DFT results

DFT (PBE) gives BaSrHfZrO6 [Pmmm] (remark: doubtful: it includes the strain energy of another functional's geometry) a formation energy of -3.34 eV per atom.
PET-OMAD-S (machine-learned potential) predicts that K2TaAsO6 [Fm-3m] has a longitudinal speed of sound in a polycrystal of 7.666 km/s, a transverse speed of sound in a polycrystal of 4.650 km/s and an elastic Debye temperature of 677.3 K.
LAK gives NaLi7O4 [Cm] (remark: doubtful: it includes the strain energy of another functional's geometry) a formation energy of -1.93 eV per atom.
DFT (PBE) gives Ba2ScTaO6 [P4/mmm] (+1.5% (110) biaxial strain, out-of-plane dimension fixed) a mean distance to the nearest neighbour of 2.207 Å, a shortest distance from O to its first shell of neighbours of 1.974 Å and a longest distance from O to its first shell of neighbours of 2.085 Å.